DFT results

transition-state theory on ωB97M-V//r²SCAN+rVV10 run on SiOCH model surface of methylated a-SiO₂ (2.8 Si-CH₃/nm², 1.4 OH/nm²), reaction Ru(tmm)(CO)3 → Ru(tmm)(CO)2* + CO (Ru(tmm)(CO)3 = tricarbonyl(trimethylenemethane)ruthenium) at a full inhibitor layer of 1,3-dimethylimidazol-2-ylidene (bound by IMe + H* → C5H9N2*; 0.7 per nm²), 1.45 nm² cell, gas at 10 Pa (remark: not checked against measurements; an unconfirmed saddle; one patch of a glass that a learned potential made; the slab may have a lower form; with estimated vibrations) finished: log10 of the net rate per site in s⁻¹, ignoring competing reactions (150 °C) = -14.1, log10 of the net rate per site in s⁻¹, ignoring competing reactions (250 °C) = -11.5, log10 of the net rate per site in s⁻¹, ignoring competing reactions (350 °C) = -9.7
a collision-limit estimate on ωB97M(2)//PBE0-D3(BJ) run on the gas-phase reaction NCl → N + Cl (remark: not checked against measurements) finished: log10 of an upper bound on the high-pressure rate constant in s⁻¹ (200 °C) = -13.5, log10 of an upper bound on the high-pressure rate constant in s⁻¹ (300 °C) = -8.5, log10 of an upper bound on the high-pressure rate constant in s⁻¹ (400 °C) = -5.0